Simulation summary

## amorphous SiO₂ surface bearing 4.1 OH per square nanometer, etch step (*O)SiCl3 + HF(g) → *OH + SiCl3F(g) (HF breaking the last Si-O back bond; once the site has reacted with 2 HCl), Si site with initial bond lengths Si-O 1.61 Å and Si-Cl 2.01, 2.03, 2.04 Å, breaking the 1.61 Å bond, 1.45 nm² cell
HSE06-D3(BJ)//r2SCAN+rVV10 with a ωB97M-V cluster correction results
remark: not checked against measurements; a better way to the gas may need less; one patch of a glass that a learned potential made; one site of one small amorphous model; the surface is metastable, as it has a lower form
desorption energy of the gas-phase product: 0.35 eV

## m-HfO₂(1̄11) surface with mixed hydroxylation, 2.3 bridging and 2.3 terminal OH per nm², reaction O-H* + Ti(OiPr)4 → O-Ti(OiPr)3* + iPrOH (first ligand exchange), A = 1.31 nm² per surface cell
RPBE//r2SCAN+rVV10 results
remark: not checked against measurements; includes a rearrangement after desorption
E_des of the gaseous product: -1.58 eV

## β-Si₃N₄(0001) terminated with 6.0 NH₂ and 6.0 NH groups per nm², reaction N-H* + Mo(NtBu)2(NMe2)2 → N-Mo(NtBu)2(NMe2)* + HNMe2 (first ligand exchange), A = 1.50 nm² per surface cell
ωB97M-V//r2SCAN+rVV10 results
remark: not checked against measurements; includes a rearrangement after desorption
E_des of the gaseous product: -0.14 eV

## bare AlN(101̄0) surface, etch step *NH2 + *NH → *N + NH3(g) (NH3 forming from NH2 and a neighbouring NH; once the site has reacted with 3 HCl), surface area of 0.93 nm² per cell
ωB97M-V//r2SCAN+rVV10 results
remark: not checked against measurements; a better way to the gas may need less
desorption energy (E_des) of the gas-phase product: 1.64 eV

## otherwise clean Si(001)-2×1 with one Sn atom in the nearest top site of the same kind that isn't bonded to the site, reaction H* + H* → H2(g) (recombinative desorption) at neighbouring atoms of two dimers in one row (Si-H and Si-H), A = 2.36 nm² per surface cell
r2SCAN+rVV10 results
remark: not checked against measurements; a bare dimer is flat rather than buckled in some state; includes a rearrangement after desorption
E_des of the gaseous product: -0.23 eV

## GaAs(110), with one OH on each top Ga and one H on each top As, etch step *Ga + *AsH2 + HF(g) → *Ga-F + AsH3(g) (HF turning AsH2 into AsH3; once the site has reacted with 1 HF), surface area of 1.35 nm² per cell
rev-vdW-DF2//r2SCAN+rVV10 results
remark: not checked against measurements; a surface atom is also pulled from its site; includes a rearrangement after desorption; the surface is metastable, as it has a lower form
desorption energy (E_des) of the gas-phase product: -0.41 eV

## Co(0001) with a terrace Br density of 1.2 per nm², etch step *Co + *Br → CoBr(g) (the Co is an adatom, and takes Br from the terrace), surface area of 0.84 nm² per cell
r2SCAN+rVV10 results
remark: not checked against measurements; the open-shell product is less sure; the product is barely a minimum
desorption energy (E_des) of the gas-phase product: 3.88 eV

## Rh(111) with a terrace Cl density of 6.0 per nm², etch step *RhCl + *Cl → RhCl2(g) (the Rh is an adatom, and takes Cl from the terrace), surface area of 0.99 nm² per cell
r2SCAN+rVV10 results
remark: not checked against measurements; its electronic state is in doubt; other bonds change too; r2SCAN+rVV10's magnetism here may be an artefact; the open-shell product is less sure
desorption energy (E_des) of the gas-phase product: 3.21 eV

## Si(111), with one H on each top Si atom, etch step (*Si)GeCl3 + Cl(g) → *Si• + GeCl4(g) (Cl• breaking the last Ge-Si back bond, from the Ge side), 1.15 nm² cell
rev-vdW-DF2//r2SCAN+rVV10 results
remark: not checked against measurements; its electronic state is in doubt
desorption energy (E_des) of the gas-phase product: 0.35 eV

## (0001)-oriented α-Al₂O₃ with a hydroxylated surface, 15.3 bridge-bonded OH per nm², reaction O-H* + SiMe3(NMe2) → O-SiMe3* + HNMe2 (first ligand exchange), A = 1.37 nm² per surface cell
RPBE//r2SCAN+rVV10 results
remark: not checked against measurements; includes a rearrangement after desorption; the by-product is still bonded
E_des of the gaseous product: -2.70 eV

## GaN(10-10), with one F on each top Ga and one H on each top N, etch step *GaF + *N + HF(g) + H2O(g) → *GaF-F + *N-H + H2O(g) (HF splitting its H-F bond over GaF and N, with H2O as the proton's relay), surface area of 0.99 nm² per cell
rev-vdW-DF2//r2SCAN+rVV10 results
remark: not checked against measurements; includes a rearrangement after desorption
desorption energy (E_des) of the gas-phase product: -0.76 eV

## otherwise H-covered GaN(0001), with one Mg atom in the nearest like top site that isn't bonded to the site, reaction CH3* + H* → CH4(g) (recombinative desorption) at two neighbouring top atoms (Ga-CH3 and Ga-H), H on three top atoms in four, 1.05 nm² cell
HSE06-D3(BJ)//r2SCAN+rVV10 results
remark: not checked against measurements; the surface rearranged as it relaxed
E_des of the gaseous product: 0.34 eV